Simulation summary

Formula, Symmetry, Case, Functional, Remark, Defect formation energy [eV]
Hf6TiC5N2, Cm, "neutral N vacancy (next to 6 Hf), 42-atom cell, from the pure elements", PET-MAD-S 1.6 (machine-learned potential), -, 3.81
Ca2Pt2GaSn3, Cm, "neutral Ga-on-Pt antisite (next to 3 Ca, 2 Ga and 4 Sn), 32-atom cell, from the pure elements", PET-MAD-S 1.6 (machine-learned potential), -, 1.90
YAlSn2, "P4/mmm, No. 123", "neutral point defect Y_Sn, 32 atoms per supercell, pure elements as reference", HSE, doubtful: it includes the strain energy of another functional's geometry, -0.29
Sr3Ta2TiO9, P-3m1, "neutral Sr vacancy (site 1 of 2), 45-atom cell, from the pure elements", GGA-PBEsol, -, 1.92
Ca3Pt6PdB2, C2/m, "neutral Pt vacancy (12-fold site), 36-atom cell, from the pure elements", r²SCAN-L, doubtful: it includes the strain energy of another functional's geometry, 2.10
Pt3Cu2Al3, P4mm, "neutral Al vacancy (next to 4 Al, 4 Cu and 4 Pt), 32-atom cell, from the pure elements", r²SCAN, -, 1.58
ordered Cd0.25Zn0.75S0.75Se0.25, "Cm, No. 8", "neutral point defect O_i, 32 atoms per supercell, pure elements as reference", r²SCAN-L, doubtful: it includes the strain energy of another functional's geometry, 0.10
Mg2MnGaN4, Pmn21, "neutral N vacancy (site 2 of 3), 32-atom cell, from the pure elements", SevenNet-0 (machine-learned potential), -, 1.36
TlCdSbBr6, "P312, No. 149", "neutral point defect H_i, 27 atoms per supercell, pure elements as reference", BLYP, doubtful: it includes the strain energy of another functional's geometry, 1.69
Ta4VGe3, "C2/c, No. 15", "neutral point defect v_Ge (next to 2 Ge and 8 Ta), 32 atoms per supercell, pure elements as reference", PET-MAD-S 1.6 (machine-learned potential), -, 1.33
Zr6SnBi2, "P31m, No. 157", "neutral point defect V_Zr (11-fold site), 27 atoms per supercell, pure elements as reference", GGA-PBEsol, -, 2.13
Mg3MnN3, "Cmcm, No. 63", "neutral point defect V_N (5-fold site), 28 atoms per supercell, pure elements as reference", r²SCAN, -, 2.73
PdNiIn2Bi, P3m1, "neutral Ni interstitial, 30-atom cell, from the pure elements", r²SCAN, -, 0.72
GaB4P5, "R3m, No. 160", "neutral point defect V_B (site 3 of 4), 40 atoms per supercell, pure elements as reference", SevenNet-0 (machine-learned potential), -, 2.12
La6As2P3Se, "P-1, No. 2", "neutral point defect H_i, 36 atoms per supercell, pure elements as reference", GGA-PBEsol, -, 0.12
Ga2B3P5, Imm2, "neutral P vacancy (next to 3 B), 30-atom cell, from the pure elements", r²SCAN, -, 3.26